Simulation summary

## HgCu3NiCo3 in No. 187
DFT (PBE) results
remark: doubtful: it includes the strain energy of another functional's geometry
enthalpy of formation: 0.27 eV per atom

## AlGa2PAs2 in No. 156
DFT (PBEsol) results
remark: doubtful: it includes the strain energy of another functional's geometry
enthalpy of formation: -0.37 eV per atom

## NbHfN2 in No. 40
PET-MAD-S 1.6 (machine-learned potential) results
enthalpy of formation: -1.65 eV per atom

## FeMn in No. 123
SevenNet-0 (machine-learned potential) results
enthalpy of formation: 0.03 eV per atom

## ZrTiPb2O6 in No. 99
DFT (PBE) results
remark: doubtful: it includes the strain energy of another functional's geometry
enthalpy of formation: -2.36 eV per atom

## LiCdBi in F-43m
DFT (PBEsol) results
enthalpy of formation: -0.26 eV per atom

## SnNb3S6Se2 in No. 6
r²SCAN+rVV10 results
remark: doubtful: it includes the strain energy of another functional's geometry
enthalpy of formation: -0.90 eV per atom

## FeCdBaH6 in No. 216
r2SCAN meta-GGA results
enthalpy of formation: -0.14 eV per atom